bare Ir(111), Ru atom (in C10H8Ru; bonded to 10 C, and to 2 Ir of the surface) of reacted RuCp2 (split into C10H8Ru (on Ir) and 2 × H (on Ir)), coverage 0.98 per nm²
functional: PBEsol ΔSCF on r2SCAN+rVV10 geometries
remark: not checked against measurements; other products may be lower; less sure for a transition metal in a compound
core-level Ru 3d5/2 binding-energy shift (relative to Ru bonded to 10 C in gaseous RuCp2, after adding the adsorbate-free surface's work function): 0.57 eV

MgO in Fm-3m, recoiling O atom, bonded to 6 Mg, 184-atom cell at 0 K, kicked about 3° off [211], 33° from pointing at a bonded neighbour, on a line that passes 1.1 Å from the Mg atom 1.8 Å ahead, one trajectory after a recoil of 74 eV
functional: r2SCAN molecular dynamics
remark: the pseudopotentials are a few % off in the closest collision
excess potential energy over the defect-free crystal at t = 314.98 fs: 23.48 eV
excess potential energy over the defect-free crystal at t = 468.73 fs: 17.52 eV

thermal ALD of Ni2Si on Ni-terminated δ-Ni2Si(100) (axes b < a < c) from Ni(EtCp)2, then SiH3Cl, doses: 10 Pa for 2 s then 100 Pa for 10 s, with 5 s purges
functional: a mean-field microkinetic model on rev-vdW-DF2 (worse than guessing on published processes)
remark: this model missed its lab check; growth from the precursor alone may be false; the model has no sink for the precursor's carbon, so any that stays limits growth; some by-products' volatility is assumed; saturation is unsure, as dense layers rebuild the surface; unlimited, CVD-like growth from an endless supply of gas, off the film's composition, with solid SiC favoured; may be a numerical spike
net number of Ni atoms deposited per unit area per cycle at 300 °C: 0.43 atoms/nm²
net number of Si atoms deposited per unit area per cycle at 300 °C: 0.86 atoms/nm²

gaseous SiF3(O2CH), name: trifluoro(formato)silane
functional: ωB97M-V without VV10//ωB97X-D3(BJ)
μ_tot: 2.17 D

reaction Al(CH3)(Cp)* → Al(Cp)* + CH3* on Al-terminated RuAl(100)
functional: harmonic transition-state theory on r2SCAN+rVV10//rev-vdW-DF2
remark: the same calculation in rev-vdW-DF2 missed its lab check on barriers; the saddle has no imaginary mode on a rigid slab
200 °C forward rate constant, log10(k/s⁻¹): 6.9
300 °C forward rate constant, log10(k/s⁻¹): 8.0
400 °C forward rate constant, log10(k/s⁻¹): 8.8
log10 of the reverse rate constant in s⁻¹ at 300 °C, per site at unit coverages: 12.3

NiSi in Pnma, MnP-type structure, axes b < a < c, in shear on (101) along [010], other stresses relaxed
functional: r2SCAN
ΔV/V0 at shear strain γ = 1.4%: 0.0 %
ΔV/V0 at shear strain γ = 3.5%: 0.2 %
ΔV/V0 at shear strain γ = 7%: 0.6 %
ΔV/V0 at shear strain γ = 8.8%: 0.8 %
ΔV/V0 at shear strain γ = 10.5%: 1.2 %
ΔV/V0 at shear strain γ = 11.4%: 1.4 %

aqueous conversion of [Co(C2H6O7P2)(H2O)4]⁺ (octahedral, singlet, ligand bound by 2 phosphoryl O, protonated at alcohol O and phosphoryl O ×2) to [Co(C2H6O7P2)(H2O)3]⁺ (octahedral, quintet, ligand bound by 1 alcohol O and 2 phosphoryl O, protonated at phosphoryl O ×3), balanced by liquid water; ligand, in any protonation state: 1-hydroxyethane-1,1-diphosphonate
functional: ωB97M-V/SMD//B3LYP-D4 with no outer waters
remark: not checked against measurements
change in standard Gibbs free energy at 25 °C: 6.1 kJ mol⁻¹

otherwise H-terminated Si(001)-2×1, band of the twist of BH2 bonded to two Si (mixed with the wag of H bonded to B and Si; one mode per cell) at the reacting site after the step B2H6(g) → BH3* + BH3(g) (at the two atoms of one dimer (bare Si and bare Si)), 2.4 nm² cell
functional: rev-vdW-DF2
remark: not checked against measurements; the product may have lower forms
IR intensity per cell with the field normal to the surface: 0.0 km/mol

bare Mo(110) slab, surface Mo atom (bonded to 10 Mo, and to 2 Cl of the adsorbate; 0.1 Å above the adsorbate-free surface's top heavy atom) beside reacted SiCl2 (split into Si (on Mo) and 2 × Cl (on Mo)), coverage 0.89 per nm²
functional: r2SCAN ΔSCF on r2SCAN+rVV10 geometries
remark: its lab check passed, but had no case like this; other products may be lower
EB(Mo 3d5/2) (EF = 0, calibrated to one experimental line): 227.82 eV
Mo 3d5/2 CLS relative to the substrate component: -0.08 eV
initial-state contribution to the Mo 3d5/2 core-level shift relative to the substrate peak: 0.14 eV
final-state contribution to the Mo 3d5/2 core-level shift relative to the substrate peak: -0.22 eV

YAgPb in P-62m, r2SCAN structure
functional: r2SCAN
mean Fermi velocity vF: 3.63 ×10⁵ m/s

gaseous MoCp(OMe)2, name: (cyclopentadienyl)dimethoxomolybdenum
functional: ωB97M-V//ωB97X-D3(BJ)
remark: not checked against measurements; spin-contaminated
ionisation energy (vertical): 6.17 eV

α-quartz SiO2 in P3221, vacancy of Si, net spin 0 μB at charge 0 and 1 μB at charge -1, in a metastable form at charge 0
functional: r2SCAN
remark: may be a broken-symmetry spin state; one charge is never the lowest (negative U); such barriers missed their lab check, and real ones can be far lower
Eb (Marcus), electron capture, q = 0: 1.67 eV
Eb (Marcus), hole capture, q = -1: 0.19 eV

Ca-alloyed RP Sr3Ti2O7 (1 Sr → Ca per 2 f.u.), stress-free, space group P1, the ideal Ruddlesden-Popper cell's axes a ≤ b
functional: PBEsol
remark: not checked against measurements; the cell is polar, so this may be a frozen ferroelectric's response; includes local shifts around the defects
ionic polarization calculated from formal charges: 5.5 μC cm⁻²

orthorhombic Pca2_1 Hf0.5Zr0.5O2 with Y and Ce on 6.25% and 3.12% of the cation sites and compensating V_O on 1.56% of the O sites, stress-free, one quasi-random Zr15Hf14Y2CeO63 cell, uniform polarization reversal with oxygen crossing the cation planes, through Pbcm
functional: HSE06 on r2SCAN+rVV10 geometries
remark: not checked against measurements
energy barrier to polarisation reversal, ΔEb: 172.0 meV per formula unit

amorphous In-Ga oxide (In:Ga = 1:1), O atom (neighbours Ga at 1.92 Å (which has 5 O), In at 2.15 Å (6 O), In at 2.22 Å (6 O), In at 2.28 Å (6 O)), defect-free, quenched sample 1
functional: r2SCAN
remark: not checked against measurements; a learned potential made the glass
initial-state oxygen 1s core-electron binding energy minus its mean value in the film without defects: 0.09 eV

PdSn4 in Ccce, r2SCAN structure, axes c < a < b
functional: LAK
areal ballistic conductance for transport normal to the (001) plane: 0.364 ×10¹⁵ S/m²
areal ballistic conductance for transport normal to the (100) plane: 0.374 ×10¹⁵ S/m²
areal ballistic conductance for transport normal to the (010) plane: 0.322 ×10¹⁵ S/m²
areal ballistic conductance for transport normal to the (110) plane: 0.375 ×10¹⁵ S/m²
areal ballistic conductance for transport normal to the (101) plane: 0.365 ×10¹⁵ S/m²
areal ballistic conductance for transport normal to the (011) plane: 0.372 ×10¹⁵ S/m²

the reactant complex of the gas-phase reaction Al(CH3CH(CH3)O)(CH3)2 + Si(O)(OSiH3)3 → Al(CH3CH(CH2)O)(CH3)2 + Si(OH)(OSiH3)3, doublet; second reactant: a molecular model of a non-bridging oxygen, which is an Si-O radical; surface modeled: silica
functional: PW6B95-D3(BJ)//ωB97X-D3(BJ)
remark: not checked against measurements
enthalpy relative to the separated reactants at 298 K: -286.2 kJ mol⁻¹

bare Ru(0001), reaction C5H14NSi* + H2O → SiMe3(NMe2) + OH* at a full inhibitor layer of (dimethylamino)trimethylsilane (bound by SiMe3(NMe2) → SiC5H14N* + ½ H2; 1.9 per nm²), 1.57 nm² cell
functional: r2SCAN+rVV10
H–C separation at the saddle point for the bond that forms: 1.37 angstrom
O–H separation at the saddle point for the bond that breaks: 1.30 angstrom
C-Ru interatomic distance at the TS geometry (min. of 3 bonds broken in the reaction): 2.44 angstrom
longest carbon–ruthenium distance in the transition state among the 3 such bonds broken in the reaction: 3.33 angstrom
N–Ru separation at the saddle point for the bond that breaks: 2.33 angstrom
lower bound on the magnitude of the imaginary vibrational frequency at the transition state: 1351 cm⁻¹

gaseous Rh(MeCp)(CO)2⁻, doublet, anion of: dicarbonyl(methylcyclopentadienyl)rhodium
functional: ωB97X-D3(BJ)
E_ZPE: 3.378 eV

In2O3 with an amorphous structure, O atom (bonded to 4 In at 2.16 to 2.28 Å), defect-free, quenched sample 2
functional: r2SCAN with semicore states
remark: such values missed their lab check; a learned potential made the glass
oxygen-17 quadrupolar coupling C_Q: -2.84 MHz

isolated Ca⁰–V⁰ atom pair, lowest electronic state found, relative to the separate atoms
functional: scalar-relativistic ωB97M-V
remark: not checked against measurements
two-body interaction energy at 1.8 Å separation: 2.826 eV
two-body interaction energy at 2 Å separation: 1.368 eV
two-body interaction energy at 2.2 Å separation: 0.680 eV
two-body interaction energy at 2.4 Å separation: 0.244 eV

H interstitial in amorphous In-Ga-Zn-O (In:Ga:Zn = 1:3:2)
functional: HSE06
remark: a learned potential made the glass; the activation energy is too high, to judge by measurements
standard deviation over samples of the long-range migration barrier from the deepest site, charge +1: 0.22 eV

non-crystalline InGaZnO4 formed by cooling at 3 kelvin per picosecond, Zn atom (bonded to 4 O; to 5 O without the defect; 2.57 Å from the defect) at interstitial H (charge -1; as a hydroxyl; nearest metals Ga at 2.3 Å, Zn at 2.5 Å, Zn at 2.6 Å, In at 3.0 Å and Zn at 3.1 Å)
functional: HSE06 on r2SCAN geometries
remark: such values missed their lab check; a learned potential made the glass; it may ionize in a larger cell; metals trap two of the electrons, and in HSE06 such forms are almost never as stable as charge +1
⁶⁷Zn NMR quadrupolar coupling parameter C_Q: 20.4 MHz

CNH2* on Ni(111)
functional: RPBE//rev-vdW-DF2
remark: the same calculation in rev-vdW-DF2 missed its lab check
energy of formation from CH4(g), NH3(g) and H2(g): 1.65 eV

Si2H6 adsorbed on the ScSi (010) face terminated by scandium and silicon (c axis shortest, b axis longest)
functional: detailed balance with unit sticking on r2SCAN+rVV10//rev-vdW-DF2
remark: the same calculation in rev-vdW-DF2 missed its lab check on binding energies
log10 of the thermal desorption rate constant k_des in s⁻¹ at 200 °C: -3.2
log10 of the thermal desorption rate constant k_des in s⁻¹ at 300 °C: 0.4
log10 of the thermal desorption rate constant k_des in s⁻¹ at 400 °C: 2.9

C on B's site beside an adatom of H in free-standing monolayer h-BN
functional: dielectric-dependent range-separated hybrid r2SCAN
remark: the conduction band edge is a weakly bound state; a charge is only barely stable; such values missed their lab check
E_CBM - E(0/-): 0.04 eV

non-crystalline In-Ga oxide of metal composition In:Ga = 1:5, Ga atom (neighbours O at 1.85, 1.88, 1.89 and 2.05 Å; nearest metal Ga at 2.71 Å; 1.48 Å from the defect) at an O vacancy (charge +1; the missing O was bonded to 3 Ga; nearest metals Ga at 1.5 Å, Ga at 1.9 Å, Ga at 2.1 Å, Ga at 3.2 Å and Ga at 3.5 Å)
functional: HSE06 on r2SCAN geometries
remark: a learned potential made the glass; this form is never the stable one in HSE06
s-channel spin population in the atom's projector augmented-wave sphere: 0.019 electrons
α minus β p-electron population in the atom's PAW sphere: 0.025 electrons
spin-up minus spin-down d occupation in the atom's PAW sphere: 0.016 electrons

anatase TiO2 supercell of 8 formula units with 1 Y and 1 V substituting for Ti, lowest arrangement found, stress-free, space group Cm
functional: PBEsol
remark: not checked against measurements; functionals give different space groups
lowest optical phonon frequency at q = 0 (24-atom cell, no non-analytic correction): 30 cm⁻¹
highest long-wavelength optical phonon frequency (24-atom cell, no longitudinal-transverse splitting): 845 cm⁻¹

isolated Li⁰–Co⁰ atom pair, lowest electronic state found, head-on collision, by centre-of-mass energy
functional: scalar-relativistic LDA
remark: not checked against measurements
distance of closest approach r0 at E = 1000 eV: 0.2596 angstrom
distance of closest approach r0 at E = 3000 eV: 0.151 angstrom

fluorite CaF2, fluorine–calcium divacancy, in its lowest form at each charge
functional: r2SCAN
remark: the supercell may bias an open shell's anisotropy; not checked against measurements
lowest principal elastic dipole moment at charge 0 (positive sign: defect expands the lattice): -1.6 eV
middle principal value of the elastic dipole tensor Pij at q = 0 (positive = expands the crystal): 3.2 eV
elastic dipole tensor, max. principal value (q = 0, > 0 for expansion): 5.0 eV

InP(110) (clean surface), reaction H2S(g) → SH* + H* (dissociative adsorption; SH goes to the In atom and H to the P atom) at two bonded surface atoms (bare In and bare P), 1.47 nm² cell
functional: rev-vdW-DF2//r2SCAN+rVV10
remark: r2SCAN+rVV10 missed its lab check on barriers
transition-state energy above the adsorbed reactants: 0.84 eV
energy of the transition state with respect to the infinitely separated reactants: 0.02 eV
barrier ΔE‡ to the back reaction: 1.06 eV

the gas-phase dissociative ionization e⁻ + Ni(O2CH)2 → Ni(O2CH) + O2CH⁺ (rearranged) + 2 e⁻
functional: B2GP-PLYP-D3(BJ)//ωB97X-D3(BJ)
remark: not checked against measurements; a ground state's spin is unsure
thermochemical threshold at 0 K: 11.27 eV